Computed values

According to r²SCAN+rVV10, ordered Hg₀.₅Cd₀.₅Se [P3₂21, No. 154] has a density of 7.64 g/cm³, an energy above competing phases of 26 meV/atom and a cohesive energy of 2.33 eV/atom.